Q: What does PBE give for HfTiNb2N4 in P2/m?
A: The N(E) within ~0.2 eV of E_F is 0.419 states/eV per atom.

Q: What does LDA give for SbIn2P3 in P-6m2 (on the lattice of SbIn2As3) (remark: doubtful)?
A: The N(E) within ~0.2 eV of E_F is 0.502 states/eV per atom.

Task: estimate the PBEsol result for FeInNP in Pmm2 (biaxially strained by -1.5% in the (001) plane).
Answer: N(E) within ~0.2 eV of E_F 0.469 states/eV per atom, elastic strain energy 5.045 meV/atom and mean in-plane stress σ_∥ (positive = tensile) -3.704 GPa

Task: estimate the PBE result for copper antimony ditelluride (CuSbTe2) in R-3m.
Answer: N(E) within ~0.2 eV of E_F 0.339 states/eV per atom

Task: estimate the PBEsol result for Ca6SrGe in P4/mmm (remark: doubtful: the k-mesh, or the interpolation on it, may be too coarse).
Answer: N(E) within ~0.2 eV of E_F 0.832 states/eV per atom

Q: What does PBE give for a sheet of PbNb2S6 (remark: doubtful)?
A: The N(E) within ~0.2 eV of E_F is 0.279 states/eV per atom.

Task: estimate the PBE result for Ti2W2Si3Ge in Pmm2 (+2% (010) biaxial strain, out-of-plane dimension fixed).
Answer: N(E) within ~0.2 eV of E_F 0.438 states/eV per atom

Task: estimate the LDA result for TiZrHfN3 in P3m1 ([0001] axis strained uniaxially by -1%).
Answer: N(E) within ~0.2 eV of E_F 0.333 states/eV per atom

Q: What does optB88-vdW give for Cr2TiHfN4 in P2/m?
A: The N(E) within ~0.2 eV of E_F is 0.254 states/eV per atom, the degree of spin polarisation around E_F is -70.31 % and the largest atomic spin magnetic moment is 2.337 Bohr magnetons.

Q: What does LDA give for MoReO6 in P4/mmm?
A: The N(E) within ~0.2 eV of E_F is 0.152 states/eV per atom, the polycrystalline shear modulus in the Voigt-Reuss-Hill approximation is 129.5 GPa, the Hill-averaged Young's modulus is 332.7 GPa, the single-crystal elastic constant C11 is 677.5 GPa, the single-crystal elastic constant C12 is 51.92 GPa and the single-crystal elastic constant C13 is 49.95 GPa.

Task: estimate the rSCAN result for MoZrS4 in P-6m2 ([0001] axis strained uniaxially by -0.8%) (remark: doubtful).
Answer: N(E) within ~0.2 eV of E_F 0.142 states/eV per atom

Task: estimate the rev-vdW-DF2 result for SrAl2Si2 in P-3m1.
Answer: N(E) within ~0.2 eV of E_F 0.133 states/eV per atom

Q: What does PBE give for ordered Ta0.5Nb0.5Co3 in P-6m2?
A: The N(E) within ~0.2 eV of E_F is 0.950 states/eV per atom.

Task: estimate the PBE+D3(BJ) result for AuZn2Sn2 in Ccc2 (-0.75% uniaxial strain along [010]).
Answer: N(E) within ~0.2 eV of E_F 0.401 states/eV per atom

Q: What does RPBE give for L21 AlRu2Nb (at a pressure of 3 GPa)?
A: The N(E) within ~0.2 eV of E_F is 0.073 states/eV per atom.

Task: estimate the MS2 result for ZrFeF6 in Fm-3m (at the lattice parameters of MnZrF6).
Answer: N(E) within ~0.2 eV of E_F 0.841 states/eV per atom, degree of spin polarisation around E_F -100 % and largest atomic spin magnetic moment 3.643 Bohr magnetons

Task: estimate the r²SCAN result for ordered WSi1.5Ge0.5 in Amm2 (biaxially strained by +2.4% in the (001) plane).
Answer: N(E) within ~0.2 eV of E_F 0.094 states/eV per atom, elastic strain energy 23.72 meV/atom and mean in-plane stress σ_∥ (positive = tensile) 11.03 GPa

Task: estimate the PBEsol result for Ge2PdNiSi4 in Pm (at the lattice parameters of Pt2PdNiSi4).
Answer: N(E) within ~0.2 eV of E_F 0.435 states/eV per atom

Q: What does PBE give for ordered Cu3Sn0.5Si0.5 in Pmm2?
A: The N(E) within ~0.2 eV of E_F is 0.243 states/eV per atom.

Q: What does PBEsol give for NiCoTiSi6 in P3m1 (+4.5% shear deformation between [0001] and [11-20])?
A: The N(E) within ~0.2 eV of E_F is 0.254 states/eV per atom, the elastic strain energy is 9.317 meV/atom and the shear stress τ is 4.793 GPa.

Q: What does PBE give for Ni6InAs in P4/mmm (-1% biaxial strain in the (001) plane) (remark: doubtful)?
A: The N(E) within ~0.2 eV of E_F is 0.623 states/eV per atom.

Q: What does r²SCAN give for a 2D form of ReMoTe4?
A: The N(E) within ~0.2 eV of E_F is 0.340 states/eV per atom.

Task: estimate the PBE result for Cu2NiCo in Imm2.
Answer: N(E) within ~0.2 eV of E_F 0.985 states/eV per atom, Fermi velocity averaged over the Fermi surface 2.604 10⁵ m/s, degree of spin polarisation around E_F -64.70 % and largest atomic spin magnetic moment 1.588 Bohr magnetons

Q: What does PBEsol give for ZnPbSe2 in R-3m (remark: doubtful)?
A: The N(E) within ~0.2 eV of E_F is 0.055 states/eV per atom.